First-principles data

P42/nmc tetragonal HfO₂ containing 3.12% tin on the metal sites, σ = 0, single SQS configuration, Hf₃₁SnO₆₄ by r²SCAN+rVV10 (remark: this method missed its lab check) => energy referenced to the polar Pca21 structure 78.5 meV per formula unit